TASK predicts that monoclinic Cs$_2$Al$_2$P$_2$S (space group C2/m) (-2% biaxial strain parallel to (001)) has a calculated minimum direct band gap of 3.164 eV.
HSE06 hybrid DFT predicts that rhombohedral In$_6$AlAs$_6$Sb (space group R3m) (constrained to the In$_6$AlP$_6$Sb lattice) has a calculated minimum direct band gap of 0.274 eV.
ωB97X predicts that rhombohedral Sc$_2$CdO$_4$ (space group R3m) has a calculated minimum direct band gap of 8.770 eV.
HSE06 hybrid DFT predicts that cubic CdHg$_3$S$_4$ (space group P$\bar{4}$3m) has a calculated minimum direct band gap of 0.782 eV.